GGA-PBEsol predicts that wurtzite GaN with Zn on 8.33% of the cation sites and Ti on 8.33% of the cation sites ((0001) film at 0% biaxial strain, one quasi-random Ga40Zn4Ti4N48 cell, single domain) (remark: not checked against measurements) has an e33 piezoelectric coefficient of 0.87 C/m², an e31 piezoelectric coefficient of -0.42 C/m², an e15 piezoelectric coefficient of -0.24 C/m² and an effective piezoelectric stress coefficient e31,f of a clamped film of -0.68 C/m².
LDA predicts that wurtzite-type GaN containing Si at 6.25% of cation sites and charge-balancing cation vacancies at 2.08% of cation sites (stress-free, one quasi-random Ga44Si3N48 cell, single domain) (remark: not checked against measurements) has an e33 piezoelectric coefficient of 0.84 C/m², an e31 piezoelectric coefficient of -0.45 C/m², an e15 piezoelectric coefficient of -0.33 C/m² and an effective piezoelectric stress coefficient e31,f of a clamped film of -0.65 C/m².